DFT results

ordered Hf0.5Zr0.5SiS in #99
functional: DFT-PBE
lattice constant a: 3.536 Å
lattice constant c: 8.138 Å
density: 6.364 g/cm³
mean distance to the nearest neighbour: 2.607 Å
mean distance from S to its 5 nearest neighbours: 2.703 Å

ordered Sn0.25Ge0.75 in #160, (11-20)-oriented surface, H-terminated 4.2 Å slab
functional: PET-OMAD-S (machine-learned potential)
surface energy relative to the bulk and H2 molecules: 0.327 J/m²

WGeSi in I4mm, (110) surface, 6.9 Å film
functional: vdW-DF
calculated band gap: 0.00 eV

Zr3Si3N8 in #146, germanium-for-silicon substitution (GeSi), substitution level 1/6
functional: DFT-r2SCAN
remark: doubtful: it includes the strain energy of another functional's geometry
substitution energy: 1.95 eV